Computed values

orthorhombic ordered Ba$_{1.5}$Sr$_{1.5}$Ag$_2$ (Amm2) by DFT (r2SCAN) -> E$_f$ -0.22 eV atom⁻¹
Aurivillius-phase Ta$_2$Bi$_2$BaO$_9$ (I4/mmm) by DFT (r2SCAN) -> m$_e$* (DOS) 1.4 m₀, conduction-band effective DOS at room temperature 4e+19 cm⁻³, energy of the next conduction band above the lowest one 0.00 eV, hole effective mass 2.8 m₀, m*$_{DOS}$,h 4.4 m₀, effective valence band density of states (300 K) 2.3e+20 cm⁻³
Y5Sb2Te2 (Cmce), 121Sb Mössbauer spectrum by r2SCAN+rVV10 -> Sb isomer shift δ (vs. InSb) 1.69 mm/s, signed quadrupole coupling constant (QCC) of Sb 1.81 mm/s, main component V$_{zz}$ of the EFG tensor at Sb -4.12 ×10²¹ V/m², EFG asymmetry parameter η at the Sb site 0.16
K4TcO5 (I4) by hybrid DFT (HSE06) -> calculated smallest direct band-gap energy E$_g$,dir 2.33 eV
CaAgF5 (P21/c) by DFT (r2SCAN) -> maximum spin moment within an atomic sphere 0.85 Bohr magnetons, energy of the lowest competing magnetic order relative to the lowest altermagnetic order -3.3 meV per magnetic atom
Ti3Rh4Zn (P4/mmm) by DFT (r2SCAN) -> unscreened free-carrier plasma energy ħω_p 4.01 eV, lowest unscreened intraband plasma energy over electric-field directions 2.47 eV, lowest volume plasmon energy E$_p$ 10.92 eV, solar-weighted absorptance of an optically thick sample 46 %, VLT (10 nm film) 23 %, width of the hyperbolic frequency range 0.00 eV
SmCoGa5 (P4/mmm) by DFT (r2SCAN) -> mean imaginary dielectric constant ε₂ due to interband transitions at wavelengths of 800 to 2500 nm 28
monoclinic VSrCsSe$_4$ (P2$_1$/m) by r2SCAN+rVV10 -> 5p orbital population per Cs atom (occupied states) 6.0, cesium 5p band centre (filled states only, valence band top at zero) -7.84 eV, 3d orbital population per V atom (occupied states) 3.8, vanadium 3d band centre (filled states only, valence band top at zero) -2.26 eV, 4p orbital population per Se atom (occupied states) 4.8, selenium 4p band centre (filled states only, valence band top at zero) -1.90 eV